First-principles data

Q: What does HSE06 give for the (0001) surface plane of Co$_2$Se$_3$ (cobalt(III) selenide) (R-3c) (10.3 Å thick)?
A: The E$_{vac}$ − E$_{VBM}$ is 4.8 eV.

Task: estimate the HSE12s result for double perovskite lanthanum zinc titanate (010) (5.6 Å thick).
Answer: E$_{vac}$ − E$_{VBM}$ 6.3 eV